Simulation summary

Compound & Symmetry & Case & Method & Remark & Result \\
\hline
ScIn$_3$Se$_6$ (scandium indium selenide) & R3m & spin polarization neglected & r²SCAN+rVV10 & - & density 5.25 g/cm³; cohesive energy 3.81 eV/atom; states at Fermi level 0.08 per eV per atom \\
Y$_3$B (yttrium boride) & I4/mmm & - & DFT-r2SCAN & - & density 4.25 g/cm³; energy above competing phases 228 meV/atom; cohesive energy 4.65 eV/atom; states at Fermi level 0.69 per eV per atom \\
TlGeTe & R$\bar{3}$m & - & r²SCAN+rVV10 & - & density 7.05 g/cm³; energy above competing phases 212 meV/atom; cohesive energy 2.98 eV/atom; states at Fermi level 0.06 per eV per atom \\
BaMg$_2$P$_2$ (barium magnesium phosphide) & P$\bar{3}$m1 & - & DFT-r2SCAN & - & formation energy -1.13 eV/atom \\
ScTa$_6$Ge (scandium tantalum germanide) & P$\bar{1}$ & - & DFT-r2SCAN & - & volume 18.5 Å³/atom \\
ordered K$_{0.75}$Li$_{0.25}$Ge(001) slab & Pnma & - & DFT-r2SCAN & - & ionization potential 2.30 eV \\
Fe3Rh4Cd & Im-3m & - & DFT-r2SCAN & - & largest atomic moment 3.50 μB; magnetisation 1.38 T; size of the spin polarisation at Fermi level 50 %; lead of parallel spins over the best other order 91 meV per magnetic atom \\
CaGa$_2$P$_2$ (calcium gallium phosphide) & P6$_3$/mmc & - & DFT-r2SCAN & - & bulk modulus 72 GPa \\
MoSi2O6 & C2/m & - & DFT-HSE06 & - & calculated band gap 1.51 eV \\
Fe$_3$O$_3$(OH)$_3$·H$_2$O & P2$_1$2$_1$2$_1$ & - & r²SCAN+U+rVV10 & - & magnetic moment 0.00 μB/atom \\
FeCoB (iron cobalt boride) & Ima2 & - & DFT-r2SCAN & - & magnetic moment 1.24 μB/atom \\
Al$_2$RuO$_5$ (aluminum ruthenium oxide) & P$\bar{3}$m1 & - & DFT-r2SCAN & the magnetic order is undecided & magnetic moment 0.00 μB/atom \\
Zr$_3$TaRu$_4$B$_8$ (zirconium tantalum ruthenium boride) & Pm & - & DFT-r2SCAN & - & bulk modulus 254 GPa \\
LiCr$_2$AlSi$_2$ (lithium chromium aluminum silicide) & P4mm & - & DFT-r2SCAN & - & shear modulus 44 GPa; Young's modulus 112 GPa \\
Zn$_3$Mo$_2$N$_4$ (zinc molybdenum nitride) & P6$_3$mc & - & DFT-r2SCAN & - & magnetic moment 0.00 μB/atom \\
Sc2SiTe5 & P-1 & no spin & r²SCAN+rVV10 & - & formation energy -0.91 eV/atom \\